Simulation summary

Compound; System; Theory; Remark; Result
one hydrogen atom introduced into the amorphous Ta75Si25 structure; one cell, ground-state site, nearby Ta at 1.96, 1.96, 2.03 and 2.04 Å; DFT (r2SCAN); a learned potential made the glass; "frequency of the lowest of three localized H vibrations with the host held fixed 1024 cm⁻¹; frozen-host H vibrational frequency ν2 (second of three in ascending order) 1193 cm⁻¹; hydrogen vibrational wavenumber in the fixed host (highest of three modes) 1318 cm⁻¹"
TS for inward diffusion of H into the stepped Rh(211) surface; the weakest-bound atom of a 15.5 H atoms/nm² adlayer (11 per cell), others kept on the surface, between its most stable site within 2.15 Å below the surface and that 2.15–4.3 Å deep; rev-vdW-DF2; -; "lower frequency of the two H modes orthogonal to the reaction coordinate in a rigid host 1566 cm⁻¹; H local vibrational mode (LVM) frequency, higher of two normal to the migration path, host frozen 1579 cm⁻¹"
TS for inward diffusion of H into the stepped Ir(211) surface; H coverage 15.1 nm⁻² (11 per cell), least strongly bound atom between its lowest-energy surface and subsurface (depth ≤ 2.15 Å) sites, others stay on the surface; rev-vdW-DF2; -; "lower frequency of the two H modes orthogonal to the reaction coordinate in a rigid host 1568 cm⁻¹; H local vibrational mode (LVM) frequency, higher of two normal to the migration path, host frozen 1613 cm⁻¹"